First-principles data

With r²SCAN molecular dynamics, we obtain for one impact of a neutral 14.3 eV Xe atom on clean Pt(111) (incident at 45° from the normal, on a line that passes 1.71 Å from Pt at the top and 0.47 Å from Pt at the top, slab at 0 K, at the moment of the greatest force on the projectile) (remark: one trajectory, not a mean) a force on the projectile of 15.2 eV/Å, a distance from the projectile to the nearest Pt atom of 2.10 Å, a depth of the projectile (below the host's highest atom, negative above it) of -1.69 Å and a kinetic energy of the projectile of 6.36 eV.

With r²SCAN molecular dynamics, we obtain for one impact of a neutral 5 eV Ar atom on (0001) graphite surface (incident at 45° from the normal, on a line that passes 2.00 Å from C at the top and 1.01 Å from C at the top, slab at 0 K, at the moment of the greatest force on the projectile) (remark: one trajectory, not a mean) a force on the projectile of 5.7 eV/Å, a distance from the projectile to the nearest C atom of 2.43 Å and a depth of the projectile (below the host's highest atom, negative above it) of -2.03 Å.

With r²SCAN molecular dynamics, we obtain for one impact of a neutral 25 eV He atom on MoS2 monolayer (incident along the normal, on a line that passes 1.44 Å from S at the top and 1.89 Å from S at the top, slab at 0 K, at the moment of the greatest force on the projectile) (remark: one trajectory, not a mean) a force on the projectile of 7.4 eV/Å, a distance from the projectile to the nearest S atom of 1.52 Å, a depth of the projectile (below the host's highest atom, negative above it) of -0.24 Å and a kinetic energy of the projectile of 19.92 eV.

With r²SCAN molecular dynamics, we obtain for one impact of a neutral 25 eV Ar atom on Cl-Si(100)(2×1) with one Si-Cl bond on each dimer atom (incident along the normal, aimed at a point 0.1 Å from the middle of the widest gap between the top atoms, on a line that passes 1.90 Å from Si 1.2 Å below the top and 0.15 Å from Si 2.5 Å below the top, slab at 0 K, at the moment of the greatest force on the projectile) (remark: one trajectory, not a mean) a force on the projectile of 25.8 eV/Å, a distance from the projectile to the nearest Si atom of 1.61 Å and a kinetic energy of the projectile of 6.61 eV.

Calculations on one impact of a neutral 25 eV Cl atom on clean Mo(110) (incident along the normal, on a line that passes 0.87 Å from Mo at the top and 0.84 Å from Mo 2.1 Å below the top, slab at 0 K, at the moment of the greatest force on the projectile) with r²SCAN molecular dynamics (remark: one trajectory, not a mean) yield a force on the projectile of 60.8 eV/Å, a distance from the projectile to the nearest Mo atom of 1.52 Å, a depth of the projectile (below the host's highest atom, negative above it) of -1.10 Å and a kinetic energy of the projectile of 10.80 eV.